Calculated properties

Within ωB97M-V/SMD//B3LYP-D4, the second transition state in the aqueous cleavage of the Si-H bond of Si(GeH3)(SiH3)2-H (a cluster model of SiGe) by OH⁻ (3 further explicit waters, etchant at 1 mol/L, associative path; at this point: Si-H breaks and H transfer) is found to have a WBI of the Si–H bond to the leaving group of 0.13, an IAO atomic charge at the Si centre of 0.51 e and an IAO charge on the leaving H of -0.52 e.
Within PBEsol on HSE06 geometries, In on Al's site in α-Al2O3 in R-3c (charge +1, spin 1/2, about C1 symmetry, nucleus: O with 3 Al at 1.88 to 1.97 Å and 1 In at 2.16 Å, 2.71 Å from the atom with the most spin) is found to have a ¹⁷O hyperfine coupling (Axx + Ayy + Azz)/3 of -0.33 MHz, an axial component of the ¹⁷O hyperfine tensor, (A∥ − A_iso)/2 of -4.05 MHz, a quadrupolar coupling constant χ of oxygen-17 of 2.51 MHz and a Voronoi spin population of the atom of 0.023 electrons.